Computed values

Task: estimate the DFT-r2SCAN result for BiO₆SbW (space group C2, No. 5).
Answer: ρ 7.97 g/cm3, E_hull (compound itself excluded from the hull) 13 meV per atom and E_coh 5.14 eV/atom

Task: estimate the DFT-r2SCAN result for O₄SbTa (space group Pnna, No. 52).
Answer: ρ 7.41 g/cm3, E_hull (compound itself excluded from the hull) -36 meV per atom and E_coh 6.03 eV/atom
Experimentally, O4SbTa (stibiotantalite, Pna21) has a density of 7.53 g/cm³ (calculated from X-ray cell).

Task: estimate the r2SCAN+rVV10 result for Cu₃SbTe₄ (space group I4̄2m, No. 121).
Answer: ρ 6.23 g/cm3, E_hull (compound itself excluded from the hull) 28 meV per atom, E_coh 3.21 eV/atom and density of states at the Fermi energy 0.25 per eV per atom

Task: estimate the DFT-r2SCAN result for Bi₃Ir (space group Pnma, No. 62).
Answer: ρ 11.76 g/cm3, E_hull (compound itself excluded from the hull) 81 meV per atom, E_coh 3.46 eV/atom and density of states at the Fermi energy 0.36 per eV per atom

Task: estimate the DFT-r2SCAN result for Ca₂GeN₄Si (space group I4̄2m, No. 121).
Answer: ρ 3.76 g/cm3, E_hull (compound itself excluded from the hull) 361 meV per atom and E_coh 4.75 eV/atom

Q: What does DFT-r2SCAN give for GeO₂ (space group Fdd2, No. 43)?
A: The ρ is 3.38 g/cm3, the E_hull (compound itself excluded from the hull) is 159 meV per atom and the E_coh is 4.85 eV/atom.
Experimentally, GeO2 (rutile, P42/mnm) has a cohesive energy of 340.9 kcal/mol, or 4.928 eV per atom. Experimentally, GeO2 (tetragonal, P42/mnm) has a density of 6.28 g/cm³ (single crystal).

Task: estimate the DFT-r2SCAN result for Ba2PtAl (space group Amm2).
Answer: ρ 6.16 g/cm3, E_hull (compound itself excluded from the hull) 110 meV per atom, E_coh 3.95 eV/atom and density of states at the Fermi energy 0.82 per eV per atom

Task: estimate the r2SCAN+rVV10 result for AlMo₃Nb₃Sn (space group R3, No. 146).
Answer: ρ 8.82 g/cm3, E_hull (compound itself excluded from the hull) 32 meV per atom, E_coh 5.91 eV/atom and density of states at the Fermi energy 0.50 per eV per atom

Q: What does r2SCAN+rVV10 give for InSnBr3 (space group R3c)?
A: The ρ is 4.65 g/cm3 and the E_coh is 2.87 eV/atom.

Task: estimate the DFT-r2SCAN result for Cu₃Ga (space group Fm3̄m, No. 225).
Answer: ρ 8.89 g/cm3, E_hull (compound itself excluded from the hull) 20 meV per atom, E_coh 3.72 eV/atom and density of states at the Fermi energy 0.26 per eV per atom

Q: What does DFT-r2SCAN give for CuAu-I ordered As₂GaIn?
A: The ρ is 5.44 g/cm3, the E_hull (compound itself excluded from the hull) is 24 meV per atom and the E_coh is 3.14 eV/atom.

Task: estimate the r2SCAN+U result for CrO₆SbSn (space group P4₂nm, No. 102).
Answer: ρ 6.38 g/cm3 and E_hull (compound itself excluded from the hull) -4 meV per atom

Task: estimate the DFT-r2SCAN result for Sc₂Si (space group Cmcm, No. 63).
Answer: ρ 3.18 g/cm3, E_hull (compound itself excluded from the hull) 96 meV per atom, E_coh 4.86 eV/atom and density of states at the Fermi energy 0.36 per eV per atom

Task: estimate the DFT-r2SCAN result for BaHfO₉Si₃ (space group P6̄c2, No. 188).
Answer: ρ 4.54 g/cm3, E_hull (compound itself excluded from the hull) -20 meV per atom and E_coh 6.74 eV/atom

Q: What does r2SCAN+rVV10 give for O₇Ta₂Th (space group C2/m, No. 12)?
A: The ρ is 9.46 g/cm3, the E_hull (compound itself excluded from the hull) is -21 meV per atom and the E_coh is 7.79 eV/atom.

Q: What does DFT-r2SCAN give for Cu₂GeS₂Te (space group Imm2, No. 44)?
A: The ρ is 5.19 g/cm3, the E_hull (compound itself excluded from the hull) is 25 meV per atom and the E_coh is 3.61 eV/atom.

Q: What does DFT-r2SCAN give for Ac₅O₁₂Pd₂ (space group C2/m, No. 12)?
A: The ρ is 8.07 g/cm3, the E_hull (compound itself excluded from the hull) is 14 meV per atom and the E_coh is 5.74 eV/atom.

Q: What does DFT-r2SCAN give for Al₃Cs₂F₁₂Li (space group R3̄m, No. 166)?
A: The ρ is 3.93 g/cm3, the E_hull (compound itself excluded from the hull) is -25 meV per atom and the E_coh is 5.03 eV/atom.

Q: What does DFT-r2SCAN give for InPb₃Zr₅ (space group P6₃/mcm, No. 193)?
A: The ρ is 9.59 g/cm3, the E_hull (compound itself excluded from the hull) is -17 meV per atom, the E_coh is 4.78 eV/atom and the density of states at the Fermi energy is 0.58 per eV per atom.

Task: estimate the r2SCAN+rVV10 result for Zn5SeS4 (space group I-4).
Answer: ρ 4.45 g/cm3, E_hull (compound itself excluded from the hull) 4 meV per atom and E_coh 3.28 eV/atom

Task: estimate the DFT-r2SCAN result for GaRu₃Sr₂ (space group R3̄m, No. 166).
Answer: ρ 7.79 g/cm3, E_hull (compound itself excluded from the hull) 223 meV per atom, E_coh 4.16 eV/atom and density of states at the Fermi energy 0.60 per eV per atom

Q: What does DFT-r2SCAN give for CN₂Zr₆ (space group P4₂/mnm, No. 136)?
A: The ρ is 6.58 g/cm3, the E_hull (compound itself excluded from the hull) is 19 meV per atom, the E_coh is 6.86 eV/atom and the density of states at the Fermi energy is 0.48 per eV per atom.

Q: What does r2SCAN+rVV10 give for Ruddlesden-Popper Ba₂S₄Zr?
A: The ρ is 4.23 g/cm3, the E_hull (compound itself excluded from the hull) is -2 meV per atom and the E_coh is 5.50 eV/atom.

Q: What does r2SCAN+rVV10 give for As₄CdIn₄Se (space group R3m, No. 160)?
A: The ρ is 5.60 g/cm3, the E_hull (compound itself excluded from the hull) is 8 meV per atom and the E_coh is 3.11 eV/atom.

Q: What does r2SCAN+rVV10 give for SeTe₇Zn₈ (space group F4̄3m, No. 216)?
A: The ρ is 5.66 g/cm3, the E_hull (compound itself excluded from the hull) is 11 meV per atom and the E_coh is 2.65 eV/atom.

Task: estimate the DFT-r2SCAN result for C₂HfTa₃ (space group P3m1, No. 156).
Answer: ρ 14.40 g/cm3, E_hull (compound itself excluded from the hull) 40 meV per atom, E_coh 8.26 eV/atom and density of states at the Fermi energy 0.47 per eV per atom

Task: estimate the DFT-r2SCAN result for Al₅CoFe₄ (space group P4/mmm, No. 123).
Answer: ρ 5.55 g/cm3, E_hull (compound itself excluded from the hull) 17 meV per atom, E_coh 4.42 eV/atom and density of states at the Fermi energy 0.26 per eV per atom

Q: What does DFT-r2SCAN give for Pt₂SnZr (space group Fm3̄m, No. 225)?
A: The ρ is 13.63 g/cm3, the E_hull (compound itself excluded from the hull) is 239 meV per atom, the E_coh is 5.89 eV/atom and the density of states at the Fermi energy is 0.48 per eV per atom.

Task: estimate the r2SCAN+rVV10 result for BaAs2P (space group C2/m).
Answer: ρ 4.95 g/cm3, E_hull (compound itself excluded from the hull) 11 meV per atom and E_coh 3.78 eV/atom

Task: estimate the r2SCAN+rVV10 result for Cu₂S₃Si (space group Cmc2₁, No. 36).
Answer: ρ 4.03 g/cm3, E_hull (compound itself excluded from the hull) 6 meV per atom and E_coh 4.27 eV/atom
As measured, Cu2S3Si (Cmc21) has a density of 3.81 g/cm³ (high-temperature form).

Q: What does r2SCAN+rVV10 give for AsBr₂Li₅S₄ (space group Amm2, No. 38)?
A: The ρ is 2.74 g/cm3, the E_hull (compound itself excluded from the hull) is 21 meV per atom and the E_coh is 3.39 eV/atom.

Task: estimate the DFT-PBEsol result for MnP-type GeNi.
Answer: ρ 8.32 g/cm3, E_hull (compound itself excluded from the hull) -36 meV per atom and density of states at the Fermi energy 0.29 per eV per atom